Calculated properties

We ran PBEsol on VTi2CN2 in Imm2, #44 and found that its bulk modulus K is 301 GPa.